First-principles data

We ran r2SCAN ΔSCF on r2SCAN+rVV10 geometries on a C atom (in C11H10Co2O5; bonded to H, C and 2 Co) of the adsorbed product of the step CCTBA → CO* + C11H10Co2O5* (CCTBA dissociates at its Co-C bond) on bare α-Al2O3(0001) (coverage 0.73 per nm²) (remark: its lab check passed, but had no case like this; the product may have lower forms) and found that its C 1s BE (vs. E_vac of the adsorbate-free surface, one-point calibration to experiment) is 289.04 eV. When the 12 non-hydroxyl O atoms (those within 4 Å of the defect) at interstitial H (charge -1; as a hydroxyl; nearest metals In at 2.5 Å, In at 2.5 Å, Ga at 2.5 Å, Ga at 2.6 Å and In at 2.6 Å) in indium gallium oxide (amorphous, 1 In per 2 Ga) is calculated with r2SCAN (remark: not checked against measurements; a learned potential made the glass; metals trap two of the electrons, and in HSE06 such forms are almost never as stable as charge +1; without the cell's charged background, about 0.2 eV higher per unit of positive charge), the average initial-state O 1s core-level binding energy shift relative to the same atoms in the defect-free structure is -0.13 eV. We ran r2SCAN on NbSi2 (space group No. 180) (C40, tension ∥ [2-1-10], all other σij = 0) and found that its lateral strain ε_lat normal to the plane containing the load axis and [0001] at 15% longitudinal tensile strain is -1.3 %, its lateral strain ε_lat normal to the plane containing the load axis and [0001] at 17.5% longitudinal tensile strain is -1.5 %, its lateral strain ε_lat normal to the plane containing the load axis and [0001] at 20% longitudinal tensile strain is -1.5 % and its lateral strain ε_lat normal to the plane containing the load axis and [0001] at 22.5% longitudinal tensile strain is -1.3 %. When the V_N–C complex in AlTiN2 (space group No. 141) is calculated with r2SCAN+rVV10 on rescaled r2SCAN geometries (remark: not checked against measurements), the log₁₀ cv for 50% C trapping at 100 °C (cv in vacancies per host atom) is -92.9, the log₁₀ cv for 50% C trapping at 400 °C (cv in vacancies per host atom) is -51.4 and the log₁₀ cv for 50% C trapping at 800 °C (cv in vacancies per host atom) is -32.2. We ran HSE06-D3(BJ)//r2SCAN+rVV10 with a CCSD(T) cluster correction on the etch step (*N)SiF3 + HF(g) + HF(g) → *NH + HF(g) + SiF4(g) (HF breaking the last Si-N back bond, with a second HF as the proton's relay; once the site has reacted with 2 HF) on OH/NH-terminated β-Si3N4(0001) (6.0 OH/nm², 6.0 NH/nm²) (1.50 nm² surface cell) (remark: not checked against measurements; the adsorbed state has already changed a bond; the surface is metastable, as it has a lower form) and found that its co-adsorption energy of the two reactant molecules (negative if bound) is -0.98 eV. We ran HSE06 on a Si vacancy near the interface of SiO2 on 4H-SiC(1-100) (2.1 Å into the 4H-SiC from interface 2, at a site bonded to 4 C) (remark: one site in one model; one charge is only metastable; the defect moves or rebonds away from this site; includes a wider rearrangement of the stack; this method missed its lab check) and found that its E(0/-1) − EV in terms of the 4H-SiC valence band edge is 3.31 eV, its 0/-1 charge-transition level with respect to the 4H-SiC CBM, positive below it is -0.18 eV, its defect level (0/-1) above EV of a-SiO2 is 5.81 eV and its separation between the amorphous SiO2 conduction-band edge and the 0/-1 trap level, EC − Et is 1.66 eV. When Pt in place of one Ni atom 2.0 Å below the ferromagnetic Ni(111) surface is calculated with r2SCAN+rVV10 on rescaled rev-vdW-DF2 geometries (remark: the same calculation in rev-vdW-DF2 missed its lab check on pure metals), the Pt_Ni defect formation energy (μ_Pt from solid Pt, μ_Ni from ferromagnetic bulk Ni) is -0.06 eV and the E_seg (vs. equivalent site 4.0 Å deep, negative when this site is preferred) is 0.15 eV. We ran harmonic transition-state theory on rev-vdW-DF2 on the reaction ScCp3* → ScCp2* + (Cp)* on Al/Sc-terminated Al3Sc(111) precovered with 2.5 (Cp) per nm² (surface cell area 2.03 nm²) (remark: this method missed its lab check on clean surfaces' barriers; any barrier to entering the layer is left out; only an estimate, as no saddle converged; may be too fast, as any rise to the separated fragments isn't counted) and found that its log₁₀ of the reaction probability per gas-surface collision at 300 °C, without blocking by the layer is -3.3. When the reaction H2S(g) → SH* + H* (dissociative adsorption; SH goes to the Ga atom and H to the As atom) at two bonded surface atoms (bare Ga and bare As) on adsorbate-free GaAs(110) (1.35 nm² surface cell) is calculated with transition-state theory on rev-vdW-DF2//r2SCAN+rVV10 (remark: r2SCAN+rVV10 missed its lab check on barriers), the log10 r (r in s⁻¹ per free site), from the gas phase at 1 Torr and 400 °C is 0.4, the log10 r (r in s⁻¹ per free site), from the gas phase at 1 Torr and 550 °C is 0.8, the log10 r (r in s⁻¹ per free site), from the gas phase at 1 Torr and 700 °C is 1.1, the lg(k/s⁻¹), adsorbed state → TS, at 400 °C is 6.1, the lg(k/s⁻¹), adsorbed state → TS, at 550 °C is 7.4 and the lg(k/s⁻¹), adsorbed state → TS, at 700 °C is 8.3. When layered hexagonal (held flat) ZnO with S on 8.33% of the anion sites (stress-free, Zn48O44S4 cell) is calculated with LDA (remark: not checked against measurements), the cell parameter a is 3.404 angstrom and the lattice constant c is 4.564 angstrom. We ran LAK on r2SCAN geometries on 4H-SiC (space group P6₃mc) in which Tl replaces 6.25% of the C atoms (3.0×10²¹ cm⁻³) (periodic supercell, dopant charge state q = 0, h site next to 4 Si, undoped r2SCAN cell parameters, site point group 3m, SOC not included) (remark: not checked against measurements; the structure may be peculiar to so small a cell; another form is close in energy, and other methods may prefer it) and found that its doping shift ΔEv of the lowest-energy component of the split VB edge is -0.304 eV, its share of the valence-band-edge spectral weight in the lowest split level is 71 %, its change in energy with doping of the next-to-lowest level arising from valence band edge splitting is 3.961 eV and its spectral weight of the second-lowest sublevel of the split valence band edge is 11 %. When a bilayer of α-In2Se3-type In2S3 (fourfold side down) on α-In2Se3-type In2S3 (fourfold side up) in AcBbA BcCaB stacking (under a vertical pressure of 1 GPa, sites lettered from the bottom, anions in capitals) is calculated with r2SCAN+rVV10 (remark: not checked against measurements; a layer's own planes slip at some shifts, so it may keep its form only by symmetry), the computed bandgap is 1.39 eV. When a C atom (bonded to 3 H and N; one of 6 alike) of intact adsorbed SiH(NMe2)3 on bare monoclinic HfO2(-111) (coverage 0.76 per nm²) is calculated with r2SCAN ΔSCF on r2SCAN+rVV10 geometries (remark: not checked against measurements), the C 1s CLS (ref.: C bonded to 3 H and N in SiH(NMe2)3 gas) is -0.35 eV, the initial-state shift ΔE_init(C 1s) relative to C bonded to 3 H and N in a free SiH(NMe2)3 molecule is 0.84 eV and the final-state (screening) part of the C 1s shift relative to C bonded to 3 H and N in gaseous SiH(NMe2)3 is -1.19 eV. When an O atom (bonded to 3 In; 3.61 Å from the defect) at an O vacancy with one H 4.4 Å away (charge +1; as H on metal; the missing O was bonded to 1 In and 2 Ga; the metals nearest to the vacant site are Ga at 2.1 Å, Ga at 2.5 Å, In at 2.7 Å, In at 3.1 Å and Ga at 3.2 Å) in indium gallium oxide (amorphous, 2 In per 1 Ga) is calculated with LAK on r2SCAN geometries (remark: such values missed their lab check; a learned potential made the glass), the C_Q (e²qQ/h) of ¹⁷O is 3.96 MHz. When an Al atom (in C2H6Al; bonded to 2 C, and to 2 O of the surface) of the adsorbed product of the step O-H* + AlMe3 → O-AlMe2* + CH4 on hydroxylated (001) surface of anatase TiO2 with 4.7 terminal OH groups per nm² (adsorbate coverage of 0.78 per nm²) is calculated with r2SCAN ΔSCF on r2SCAN+rVV10 geometries (remark: not checked against measurements; the real surface's full reconstruction is left out; the product may have lower forms), the Al 2p3/2 CLS (ref. Al bonded to 3 C in TMAl gas) is -1.21 eV, the ΔBE_initial(Al 2p3/2) vs. Al bonded to 3 C in gas-phase AlMe3 is 0.15 eV and the final-state relaxation contribution to the Al 2p3/2 XPS shift relative to Al bonded to 3 C in the gas-phase AlMe3 molecule is -1.36 eV. When an O atom (bonded to 2 In and 1 Ga; 3.35 Å from the defect) at an O vacancy with one H 2.4 Å away (charge -1; as H on metal; the missing O was bonded to 2 Ga and 1 Zn; the metals nearest to the vacant site are Zn at 1.4 Å, Ga at 1.4 Å, Ga at 2.0 Å, Zn at 3.4 Å and Zn at 3.7 Å) in amorphous InGaZnO4 quenched at 3 K/ps is calculated with HSE06 on r2SCAN geometries (remark: such values missed their lab check; a learned potential made the glass; it may ionize in a larger cell; metals trap two of the electrons, and in HSE06 such forms are almost never as stable as charge +1), the C_Q (e²qQ/h) of ¹⁷O is 3.64 MHz. We ran r2SCAN+rVV10 on diamond(111), with one H on each top C atom, after adsorbing 18.3 O per nm² (0.88 nm² cell) and found that its mean Bader charge of added O bonded to 1 C and 1 H is -1.16 e, its average O–C bond distance of added O atoms bonded to 1 C and 1 H is 1.417 angstrom and its mean length of the O–H bonds of added O bonded to 1 C and 1 H is 0.993 angstrom. We ran LDA on antipolar orthorhombic HfO2 (Pbca) with 6.25 cat.% Al, 6.25 cat.% Gd and charge-compensating oxygen vacancies (3.12% of O sites) (zero pressure, one Hf28Al2Gd2O62 SQS) (remark: not checked against measurements; 4f levels left out) and found that its computed bandgap (counting any defect levels) is 4.09 eV. When potassium on the zirconium site in ZrHfO4 (space group No. 65) is calculated with r2SCAN with HSE06 band edges + a polaron self-interaction correction (remark: such peaks were too low in GaN), the free-to-bound emission peak (radiative electron capture, initial q = -2) is 2.75 eV. We ran r2SCAN on rock salt Al0.75Sc0.25N with C on 4.17% of the anion sites and O on 4.17% of the anion sites (stress-free, one quasi-random Al36Sc12C2N44O2 cell) (remark: not checked against measurements) and found that its cell parameter a is 4.185 angstrom. When ZnO:V (P63mc, [V] = 1.2×10²¹ cm⁻³, 2.78% of Zn sites) (periodic charge-neutral doping, pristine r2SCAN lattice constants, SOC not included) is calculated with LAK on r2SCAN geometries (remark: not checked against measurements), the impurity scattering potential for electrons (rms matrix element times cell volume) at q = 0.60 Å⁻¹ and 1.05 eV from the conduction band edge is 20 eV Å³. When the Mo/o-Hf0.5Zr0.5O2/Mo stack in short circuit ((001)-oriented Pca2_1 film, (110)-oriented metal) (film of 8 cation layers, cation-ordered alloy, lattice-matched bcc Mo, sharp interfaces and one domain, cubic fluorite as the P = 0 reference, first metal plane of the top electrode made of W, P down, away from the top interface) is calculated with TASK on r2SCAN+rVV10 geometries (remark: not checked against measurements), the electric field across the film thickness (negative when opposing the polarisation) is 0.4 MV/cm. When a neutral Sn atom on Si's site in Br-covered Si(001)-2×1 (2.36 nm² cell) is calculated with HSE06-D3(BJ)//r2SCAN+rVV10 (remark: r2SCAN+rVV10 missed its lab check), the energy change on moving the atom from the ninth to the sixth layer is -0.01 eV. When a Zn atom (bonded to 4 O at 1.85 to 2.11 Å) in amorphous In-Ga-Zn oxide (In:Ga:Zn = 1:3:6) (defect-free, quenched sample 6) is calculated with r2SCAN with semicore states (remark: such values missed their lab check; a learned potential made the glass; the sign means little, as η is near 1), the C_Q(⁶⁷Zn) is -27.4 MHz. We ran LAK with a full core hole on r2SCAN geometries on an O atom (neighbours Zn at 1.85 Å (which has 3 O), Zn at 2.01 Å (4 O), Zn at 2.07 Å (4 O), In at 2.09 Å (5 O); 3.67 Å from the defect) at an O vacancy (charge +2; the missing O was bonded to 1 In and 2 Zn; nearest metals Zn at 2.0 Å, In at 2.1 Å, Zn at 2.4 Å, Zn at 3.4 Å and Zn at 3.4 Å) in indium zinc oxide (amorphous, 1 In per 1 Zn) (convolved with a 1 eV broadening function, energies calibrated on the observed peak of ZnO) (remark: not checked against measurements; a learned potential made the glass; includes a lasting rearrangement of the glass) and found that its cross section at the 1st of 4 maxima in the O K-edge NEXAFS spectrum is 0.82 Mb, its O K-edge XANES peak height (absolute cross section, 2nd of 4 peaks) is 0.79 Mb, its photoabsorption cross-section σ at the 3rd of 4 O K-edge peaks is 0.86 Mb and its oxygen K-edge X-ray absorption cross section at peak 4 of 4 is 0.48 Mb. We ran B3LYP-D4/C-PCM with no outer waters on aqueous [Au(C2H7NO)(OH)] (linear, singlet, ligand bound by 1 amine N, protonated at alcohol O; ligand, in any protonation state: ethanolamine) and found that its length of the O–H bond to the most positive H atom is 0.969 angstrom, its zero-point energy correction is 297.1 kJ mol⁻¹ and its coordination number of Au is 2. We ran r2SCAN on HSE06 geometries on sulfur on the silicon site in zinc-blende SiGe (an ordered alloy, charge +1, spin 1/2, about Td symmetry, nucleus: Ge with 4 Si at 2.40 Å, 7.75 Å from the atom with the most spin, mean of 12 alike) (remark: the isotropic part lacks core polarization) and found that its a_iso(⁷³Ge) is -2.04 MHz and its ⁷³Ge axial hyperfine parameter b (defined by A∥ = a + 2b) is -0.11 MHz. We ran r2SCAN+rVV10 on the reaction C=C + HCl → C(Cl)-CH of one molecule with one C=C bond in a-C:H network whose H atomic fraction is 36% (represented by C96H54) (at one 1.34 Å bond picked for a low transition state, with the attacked C bonded to 3 C, and the double bond's other C to 1 H and 2 C at angles of 119° and 126° to the bond, in the product) (remark: the glass is a bond-switching model) and found that its distance from the attacked C to the double bond's other C is 1.52 Å, its C···Cl separation of the attacked centre and the guest molecule's Cl is 1.87 angstrom, its distance between the Cl of the molecule and the transferred H is 2.76 angstrom and its distance from the double bond's other C to the transferred H is 1.10 Å. When the dissociation of Ru(CO)5* into Ru(CO)4* and CO* on the Ru(0001) surface precovered with CO at 3.8 nm⁻² (surface cell area 1.59 nm²) is calculated with harmonic transition-state theory on rev-vdW-DF2 (remark: this method missed its lab check on clean surfaces' barriers; a ligand is bound by another atom than usual; it may split as it lands; the saddle is mainly another motion than the bond's breaking; may be too fast, as any rise to the separated fragments isn't counted), the log10 of the forward rate constant in s⁻¹ at 200 °C is 12.5, the log10 of the forward rate constant in s⁻¹ at 300 °C is 12.6 and the log10 of the forward rate constant in s⁻¹ at 400 °C is 12.6. We ran HSE06 on r2SCAN geometries on a Ga atom (bonded to 4 O; 3.25 Å from the defect) at interstitial H (charge -1; as a hydroxyl; nearest metals Ga at 2.5 Å, Ga at 2.5 Å, Ga at 2.5 Å, Zn at 2.6 Å and Ga at 3.2 Å) in amorphous Ga-Zn oxide (Ga:Zn = 5:1) (remark: such values missed their lab check; a learned potential made the glass; metals trap two of the electrons) and found that its C_Q(⁷¹Ga) is -19.6 MHz. When a substitutional scandium dopant in Os (space group No. 194) is calculated with r2SCAN, the Sc Bader charge is 1.53 e, the μ(Sc) is 0 μ_B, the defect relaxation volume is 4.0 Å³ and the nearest Sc–Os separation is 2.73 angstrom. When Ge on Y's site next to N on O's site in cubic Y2O3 (space group Ia-3) (charge +3, C1 symmetry) is calculated with HSE06 at r2SCAN's lattice, the N–O bond length at the defect is 1.347 angstrom.